DFT results

Crystal	Symmetry	Theory	Result
Fe<sub>4</sub>Ni<sub>15</sub>Zn	P4/mmm, no. 123	r2SCAN meta-GGA	ρλ along the worst axis 11.9 ×10⁻¹⁶ Ω m²; spin polarisation of the current 73 %
PuAlB<sub>4</sub>	Pbam, no. 55	r2SCAN meta-GGA	ρλ along the worst axis 501 ×10⁻¹⁶ Ω m²
ZrZnGa6	Cmmm	r2SCAN meta-GGA	ρλ along the worst axis 17.0 ×10⁻¹⁶ Ω m²
Hf3Ru5B2	P4/mbm	r2SCAN meta-GGA	ρλ along the worst axis 18.2 ×10⁻¹⁶ Ω m²